Computed values

crystal  space group  system  theory  remark  energy of formation [eV]
ClCuIn2Se3  P1  neutral Cu vacancy defect (Vac_Cu), 35-atom cell, from the pure elements  DFT (r2SCAN)  -  0.97
Pb7S6Se  R-3  neutral S vacancy, 28-atom cell, from the pure elements  PET-MAD-S 1.6 (machine-learned potential)  -  2.89
ZrTiPt2Si2  P-4m2  neutral Si vacancy (site 2 of 2), 48-atom cell, from the pure elements  DFT (r2SCAN)  -  4.02
Ag2CsRbTe4Zr  P2  neutral Ag on the Zr site (Ag_Zr), 36-atom cell, from the pure elements  DFT-PBEsol  doubtful  4.43
Ge3Ir6SiY  P-6m2  neutral Ir vacancy defect (Vac_Ir) (12-fold site), 33-atom cell, from the pure elements  DFT (r2SCAN)  -  1.13
As5Ga3In4P2  R3m  neutral As vacancy defect (Vac_As) (site 4 of 5), 42-atom cell, from the pure elements  DFT-PBEsol  -  2.01
AgAs4Cu3Sr2  P-4m2  neutral Cu vacancy defect (Vac_Cu) (4-fold site), 30-atom cell, from the pure elements  hybrid DFT (HSE06)  doubtful: it includes the strain energy of another functional's geometry  0.93
CN4Y5  R-3m  neutral C self-interstitial (C_i), 30-atom cell, from the pure elements  SG4  doubtful: it includes the strain energy of another functional's geometry  -1.55
CaGa3Ir  I4mm  neutral Ca on the Ga site (Ca_Ga) (8-fold site), 25-atom cell, from the pure elements  hybrid DFT (HSE06)  doubtful: it includes the strain energy of another functional's geometry  1.14
CoMgZn11  P-1  neutral Zn vacancy defect (Vac_Zn) (next to 2 Co and 8 Zn), 26-atom cell, from the pure elements  DFT (r2SCAN)  -  0.71
Ag3Cu2Al3  P3m1  neutral Al vacancy (next to 6 Ag and 6 Al), 32-atom cell, from the pure elements  DFT (r2SCAN)  -  0.59
TiNbMo6  Amm2  neutral Ti-on-Nb antisite, 32-atom cell, from the pure elements  PET-OMat-S (machine-learned potential)  -  -0.10